First-principles data

formula; symmetry; case; method; remark; result
K2ThSnS4; P2/m; -; HSE06; -; atomic volume 28.2 Å³ per atom
Hf1 Ru1 Si2 V1; I-4m2, No. 119; -; HSE06; doubtful; atomic volume 15.3 Å³ per atom
ordered CaTe0.2Se0.8; Immm, No. 71; under 1 GPa; TPSSh; -; calculated lowest direct band-gap energy E_dir 2.559 eV
LaSc3GaN5; R3m; -; r²SCAN; -; "ρ_calc 5.626 g/cm^3; average nearest-neighbor distance ⟨dNN⟩ 2.268 Å; unit-cell edge length a 3.260 Å; unit-cell parameter c 39.79 Å; average La-site bond length (6 nearest neighbors) 2.500 Å"